Computed values

InGaZnO4 (amorphous, low density, 4.75 g/cm³), Ga atom (bonded to 4 O; 3.47 Å from the defect) at an O vacancy (charge 0; the missing O was bonded to 1 In, 1 Ga and 1 Zn; nearest metals Ga at 1.5 Å, In at 1.9 Å, Zn at 2.2 Å, Ga at 3.3 Å and Ga at 3.4 Å)
functional: LAK on r²SCAN geometries
remark: such values missed their lab check; a learned potential made the glass; the sign means little, as η is near 1
⁷¹Ga quadrupolar coupling constant C_Q: 16.8 MHz

amorphous In-Ga-O with In:Ga = 1:5, Ga atom (bonded to 5 O; 3.52 Å from the defect) at interstitial H (charge +1; as a hydroxyl; nearest metals Ga at 2.4 Å, Ga at 2.5 Å, In at 2.7 Å, Ga at 2.8 Å and Ga at 3.0 Å)
functional: LAK on r²SCAN geometries
remark: such values missed their lab check; a learned potential made the glass
⁷¹Ga quadrupolar coupling constant C_Q: 19.7 MHz

amorphous Ga-Zn-O with Ga:Zn = 1:1, Ga atom (bonded to 4 O at 1.79 to 1.85 Å), sample 2, generated by quenching, no defect introduced
functional: r²SCAN with semicore states
remark: such values missed their lab check; a learned potential made the glass
⁷¹Ga quadrupolar coupling constant C_Q: -18.1 MHz

amorphous InGaZnO_x (In/Ga/Zn molar ratio 1/1/2), Ga atom (bonded to 4 O; 3.52 Å from the defect) at interstitial H (charge +1; as a hydroxyl; nearest metals Zn at 2.3 Å, In at 2.6 Å, In at 2.8 Å, Ga at 2.8 Å and Zn at 3.3 Å)
functional: HSE06 on r²SCAN geometries
remark: such values missed their lab check; a learned potential made the glass
⁷¹Ga quadrupolar coupling constant C_Q: 17.4 MHz

amorphous InGaZnO_x (In/Ga/Zn molar ratio 3/2/1), Ga atom (bonded to 6 O; 3.79 Å from the defect) at interstitial H (charge +1; as a hydroxyl; nearest metals In at 2.6 Å, Ga at 2.6 Å, In at 2.8 Å, In at 3.1 Å and In at 3.1 Å)
functional: LAK on r²SCAN geometries
remark: such values missed their lab check; a learned potential made the glass; includes a lasting rearrangement of the glass
⁷¹Ga quadrupolar coupling constant C_Q: -12.3 MHz

amorphous InGaZnO_x (In/Ga/Zn molar ratio 3/1/2), Ga atom (bonded to 6 O at 1.94 to 2.15 Å), sample 2, generated by quenching, no defect introduced
functional: r2SCAN
remark: such values missed their lab check; a learned potential made the glass
⁷¹Ga quadrupolar coupling constant C_Q: 18.5 MHz
quadrupole asymmetry parameter η: 0.29

amorphous-phase Ga2O3, Ga atom (bonded to 4 O; 3.87 Å from the defect) at an O vacancy (charge 0; the missing O was bonded to 4 Ga; nearest metals Ga at 1.5 Å, Ga at 1.8 Å, Ga at 2.3 Å, Ga at 2.3 Å and Ga at 3.4 Å)
functional: LAK on r²SCAN geometries
remark: such values missed their lab check; a learned potential made the glass
⁷¹Ga quadrupolar coupling constant C_Q: 13.6 MHz

amorphous Ga-Zn-O with Ga:Zn = 2:1, Ga atom (bonded to 4 O; to 5 O without the defect; 2.21 Å from the defect) at an O vacancy holding two H (charge 0; as two H on metals; the missing O was bonded to 3 Ga; nearest metals Ga at 1.6 Å, Ga at 2.2 Å, Ga at 3.1 Å, Zn at 3.2 Å and Ga at 3.3 Å)
functional: HSE06 on r²SCAN geometries
remark: such values missed their lab check; a learned potential made the glass; the sign means little, as η is near 1
⁷¹Ga quadrupolar coupling constant C_Q: 14.1 MHz

amorphous InGaZnO_x (In/Ga/Zn molar ratio 1/2/1), Ga atom (bonded to 5 O; 3.54 Å from the defect) at interstitial H (charge -1; as a hydroxyl; nearest metals In at 2.5 Å, In at 2.6 Å, In at 2.6 Å, Ga at 2.9 Å and In at 3.0 Å)
functional: LAK on r²SCAN geometries
remark: such values missed their lab check; a learned potential made the glass; it may ionize in a larger cell; metals trap two of the electrons, and in HSE06 such forms are almost never as stable as charge +1; includes a lasting rearrangement of the glass
⁷¹Ga quadrupolar coupling constant C_Q: -27.9 MHz

amorphous Ga-Zn-O with Ga:Zn = 1:2, Ga atom (bonded to 4 O; 2.96 Å from the defect) at an O vacancy holding one H (charge +1; as H on metal; the missing O was bonded to 2 Ga and 1 Zn; nearest metals Ga at 1.7 Å, Zn at 2.9 Å, Ga at 3.0 Å, Zn at 3.4 Å and Zn at 3.4 Å)
functional: HSE06 on r²SCAN geometries
remark: such values missed their lab check; a learned potential made the glass
⁷¹Ga quadrupolar coupling constant C_Q: 19.6 MHz

amorphous InGaZnO_x (In/Ga/Zn molar ratio 1/3/2), Ga atom (bonded to 4 O; 3.81 Å from the defect) at an O vacancy (charge 0; the missing O was bonded to 1 In and 2 Ga; nearest metals Ga at 1.5 Å, Ga at 1.6 Å, In at 2.7 Å, Zn at 3.3 Å and In at 3.5 Å)
functional: HSE06 on r²SCAN geometries
remark: such values missed their lab check; a learned potential made the glass
⁷¹Ga quadrupolar coupling constant C_Q: 15.7 MHz

amorphous InGaZnO_x (In/Ga/Zn molar ratio 1/3/6), Ga atom (bonded to 4 O; 3.58 Å from the defect) at interstitial H (charge -1; as H on metal; nearest metals Zn at 1.7 Å, Zn at 1.7 Å, Zn at 2.9 Å, Ga at 3.0 Å and Zn at 3.3 Å)
functional: r2SCAN
remark: such values missed their lab check; a learned potential made the glass; usually not the lowest form at this charge; includes a lasting rearrangement of the glass
⁷¹Ga quadrupolar coupling constant C_Q: 21.8 MHz
quadrupole asymmetry parameter η: 0.52

amorphous In-Ga-Zn oxide (In:Ga:Zn = 2:3:1), Ga atom (bonded to 4 O at 1.82 to 1.90 Å) (the higher in coupling of 2 such), defect-free, quenched sample 1
functional: LAK on r²SCAN geometries
remark: such values missed their lab check; a learned potential made the glass
⁷¹Ga quadrupolar coupling constant C_Q: 13.5 MHz

amorphous In-Ga-Zn oxide (In:Ga:Zn = 1:4:1), Ga atom (bonded to 4 O; 3.71 Å from the defect) at an O vacancy holding two H (charge 0; as two H on metals; the missing O was bonded to 1 In and 2 Ga; nearest metals Ga at 2.1 Å, Ga at 2.4 Å, In at 2.5 Å, Ga at 2.9 Å and Ga at 3.3 Å)
functional: r2SCAN
remark: such values missed their lab check; a learned potential made the glass
⁷¹Ga quadrupolar coupling constant C_Q: 9.1 MHz
quadrupole asymmetry parameter η: 0.33

amorphous In-Ga-O with In:Ga = 1:1, Ga atom (bonded to 5 O at 1.82 to 2.13 Å), sample 1, generated by quenching, no defect introduced
functional: r²SCAN with semicore states
remark: such values missed their lab check; a learned potential made the glass
⁷¹Ga quadrupolar coupling constant C_Q: 18.3 MHz

amorphous InGaZnO_x (In/Ga/Zn molar ratio 2/1/2), Ga atom (bonded to 4 O; 3.71 Å from the defect) at an O vacancy (charge 0; the missing O was bonded to 3 In; nearest metals In at 1.8 Å, In at 1.9 Å, In at 2.5 Å, In at 3.2 Å and Zn at 3.5 Å)
functional: r2SCAN
remark: such values missed their lab check; a learned potential made the glass
⁷¹Ga quadrupolar coupling constant C_Q: -18.0 MHz
quadrupole asymmetry parameter η: 0.35